{"formula": "trigonal Ge1 Si2 Sn3", "sg": "No. 156", "case": "(10-10)-plane biaxial strain: -1%", "xc": "GFN1-xTB (tight binding)", "strain energy [meV/atom]": 1.639, "average in-plane stress (σ_xx + σ_yy)/2 (tensile > 0) [GPa]": -0.911}
{"formula": "PdSeS", "sg": "P21/c", "case": "+2.25% shear strain between [010] and [100]", "xc": "DFT-PBEsol", "strain energy [meV/atom]": 0.157, "τ [GPa]": 0.111}
{"formula": "orthorhombic magnesium cadmium zinc oxide Mg2CdZn3O6", "sg": "No. 47", "case": "+1.6% (001) biaxial strain, out-of-plane dimension fixed", "xc": "PET-OMat-S (machine-learned potential)", "strain energy [meV/atom]": 5.858, "average in-plane stress (σ_xx + σ_yy)/2 (tensile > 0) [GPa]": 5.265}
{"formula": "ScAlO3", "sg": "R32", "case": "+0.75% biaxial strain in the (10-10) plane", "xc": "DFT-PBE", "strain energy [meV/atom]": 1.165, "average in-plane stress (σ_xx + σ_yy)/2 (tensile > 0) [GPa]": 2.595}
{"formula": "monoclinic Ge1 N2 O1 Si1", "sg": "No. 9", "case": "(100)-plane biaxial strain: +1%", "xc": "DFT-PBE", "strain energy [meV/atom]": 1.732, "average in-plane stress (σ_xx + σ_yy)/2 (tensile > 0) [GPa]": 2.350}
{"formula": "orthorhombic Ga1 In1 P1 Sb1", "sg": "No. 25", "case": "(100)-plane biaxial strain: +1.2%", "xc": "vdW-DF-cx", "strain energy [meV/atom]": 2.804, "average in-plane stress (σ_xx + σ_yy)/2 (tensile > 0) [GPa]": 1.352}
{"formula": "tetragonal Se2 Te3 Zn5", "sg": "No. 119", "case": "+3% uniaxial strain parallel to [001]", "xc": "DFT-PBE", "strain energy [meV/atom]": 3.046, "applied uniaxial stress (σ > 0 for tension) [GPa]": 1.303}
{"formula": "orthorhombic Ge2 Si1 Sn1", "sg": "No. 42", "case": "(001)-plane biaxial strain: +1%", "xc": "GFN1-xTB (tight binding)", "strain energy [meV/atom]": 1.255, "average in-plane stress (σ_xx + σ_yy)/2 (tensile > 0) [GPa]": 0.659}
{"formula": "trigonal indium gallium telluride InGa3Te4", "sg": "No. 156", "case": "(0001)-plane biaxial strain: +1%", "xc": "DFT (LDA)", "strain energy [meV/atom]": 1.621, "average in-plane stress (σ_xx + σ_yy)/2 (tensile > 0) [GPa]": 0.817}
{"formula": "chalcopyrite copper gallium selenide", "case": "(001)-plane biaxial strain: -0.8%", "xc": "SevenNet-0 (machine-learned potential)", "strain energy [meV/atom]": 0.508, "average in-plane stress (σ_xx + σ_yy)/2 (tensile > 0) [GPa]": -0.451}
{"formula": "monoclinic hafnium zirconium oxide HfZr3O8", "sg": "No. 12", "case": "-1.5% uniaxial strain parallel to [010]", "xc": "DFT-PBEsol", "strain energy [meV/atom]": 3.411, "applied uniaxial stress (σ > 0 for tension) [GPa]": -5.645}
{"formula": "cubic perovskite cesium calcium chloride", "case": "(110)-plane biaxial strain: +1.5%", "xc": "DFT-PBE", "strain energy [meV/atom]": 1.960, "average in-plane stress (σ_xx + σ_yy)/2 (tensile > 0) [GPa]": 0.626}
{"formula": "Mo2 S1 Se3 Te4 W2", "case": "2D sheet, +1% equibiaxial in-plane strain", "xc": "Stillinger-Weber (force field)", "strain energy [meV/atom]": 2.435, "average in-plane stress (tensile positive) [N/m]": 1.132}
{"formula": "tetragonal magnesium zinc oxide MgZnO2", "sg": "No. 115", "case": "-3% (001) biaxial strain, out-of-plane dimension fixed", "xc": "rigid-ion Morse (force field)", "strain energy [meV/atom]": 20.30, "average in-plane stress (σ_xx + σ_yy)/2 (tensile > 0) [GPa]": -9.793}
{"formula": "tetragonal copper indium gallium selenide Cu2InGaSe4", "sg": "No. 82", "case": "+3% (001) biaxial strain, out-of-plane dimension fixed", "xc": "CHGNet 0.3.0 (machine-learned potential)", "strain energy [meV/atom]": 14.94, "average in-plane stress (σ_xx + σ_yy)/2 (tensile > 0) [GPa]": 3.066}
{"formula": "orthorhombic Ge4 Si3 Sn1", "sg": "No. 38", "case": "(010)-plane biaxial strain: -1%", "xc": "GFN1-xTB (tight binding)", "strain energy [meV/atom]": 1.936, "average in-plane stress (σ_xx + σ_yy)/2 (tensile > 0) [GPa]": -1.284}
{"formula": "Ge1 Se2 Sn1", "case": "2D sheet, +3.2% in-plane uniaxial strain perpendicular to the shortest lattice vector", "xc": "CHGNet 0.3.0 (machine-learned potential)", "strain energy [meV/atom]": 0.946, "in-plane uniaxial stress (+ tensile, − compressive) [N/m]": 0.212}
{"formula": "ZrHfCN", "sg": "Cm", "case": "+1% biaxial strain in the (010) plane", "xc": "CHGNet 0.3.0 (machine-learned potential)", "strain energy [meV/atom]": 2.410, "average in-plane stress (σ_xx + σ_yy)/2 (tensile > 0) [GPa]": 3.030}
{"formula": "cubic Nb6InPb intermetallic", "sg": "No. 200", "case": "(001)-plane biaxial strain: +3%", "xc": "PET-OMAD-S (machine-learned potential)", "strain energy [meV/atom]": 21.54, "average in-plane stress (σ_xx + σ_yy)/2 (tensile > 0) [GPa]": 5.998}
{"formula": "wurtzite aluminum antimonide", "sg": "No. 186", "case": "(11-20)-plane biaxial strain: +0.5%", "xc": "PET-OMat-S (machine-learned potential)", "strain energy [meV/atom]": 0.448, "average in-plane stress (σ_xx + σ_yy)/2 (tensile > 0) [GPa]": 0.477}
{"formula": "monoclinic cadmium gold phosphide CdAuP3", "sg": "No. 12", "case": "(010)-plane biaxial strain: -3%", "xc": "WC", "remark": "doubtful: it includes the strain energy of another functional's geometry", "strain energy [meV/atom]": 14.31}
{"formula": "trigonal cadmium zinc sulfide CdZn2S3", "sg": "No. 156", "case": "-1.5% uniaxial strain parallel to [11-20]", "xc": "DFT-PBE", "strain energy [meV/atom]": 1.288, "applied uniaxial stress (σ > 0 for tension) [GPa]": -1.075}
{"formula": "brookite TiO2", "sg": "Pbca", "case": "+1% biaxial strain in the (001) plane, other dimensions held", "xc": "Buckingham (force field)", "strain energy [meV/atom]": 2.794, "average in-plane stress (σ_xx + σ_yy)/2 (tensile > 0) [GPa]": 4.178}
{"formula": "orthorhombic Ba2 Cu2 La1 O7 Tl1", "sg": "No. 25", "case": "+0.5% uniaxial strain parallel to [001]", "xc": "MACE-MPA-0 (machine-learned potential)", "strain energy [meV/atom]": 0.140, "applied uniaxial stress (σ > 0 for tension) [GPa]": 0.594}
{"formula": "orthorhombic SiO2 (silicon dioxide)", "sg": "No. 33", "case": "+3% uniaxial strain parallel to [001]", "xc": "non-SCC DFTB (tight binding)", "strain energy [meV/atom]": 2.754, "applied uniaxial stress (σ > 0 for tension) [GPa]": 2.180}
{"formula": "tetragonal Ti2GaAl intermetallic", "sg": "No. 123", "case": "+1.5% uniaxial strain parallel to [110]", "xc": "MACE-MPA-0 (machine-learned potential)", "strain energy [meV/atom]": 1.288, "applied uniaxial stress (σ > 0 for tension) [GPa]": 1.743}
{"formula": "Pt3NiSi4", "sg": "Pm", "case": "-0.5% biaxial strain in the (001) plane", "xc": "MACE-MPA-0 (machine-learned potential)", "strain energy [meV/atom]": 0.558, "average in-plane stress (σ_xx + σ_yy)/2 (tensile > 0) [GPa]": -1.238}
{"formula": "hexagonal YScO3 (yttrium scandate)", "sg": "No. 194", "case": "(0001)-plane biaxial strain: +1.5%", "xc": "PET-OMat-S+D3(BJ) (machine-learned potential)", "strain energy [meV/atom]": 5.122, "average in-plane stress (σ_xx + σ_yy)/2 (tensile > 0) [GPa]": 3.925}
{"formula": "rhombohedral gallium aluminum oxide GaAlO3", "sg": "No. 161", "case": "(0001)-plane biaxial strain: +1.5%", "xc": "DFT-PBEsol", "strain energy [meV/atom]": 6.138, "average in-plane stress (σ_xx + σ_yy)/2 (tensile > 0) [GPa]": 7.395}
{"formula": "In4Se3S", "sg": "R3m", "case": "-2.4% biaxial strain in the (0001) plane, other dimensions held", "xc": "PBE+D3(BJ)", "remark": "doubtful", "strain energy [meV/atom]": 9.644}
{"formula": "Na2Cu4S3", "sg": "C2/m", "case": "-1.2% biaxial strain in the (010) plane", "xc": "SevenNet-0 (machine-learned potential)", "strain energy [meV/atom]": 1.092, "average in-plane stress (σ_xx + σ_yy)/2 (tensile > 0) [GPa]": -0.859}
{"formula": "tetragonal PTO", "sg": "No. 99", "case": "(001)-plane biaxial strain: +1%", "xc": "PET-MAD-S 1.6 (machine-learned potential)", "remark": "doubtful: it relaxed to a cell whose proportions differ from the given one's by over 8%", "strain energy [meV/atom]": 1.144, "average in-plane stress (σ_xx + σ_yy)/2 (tensile > 0) [GPa]": 1.393}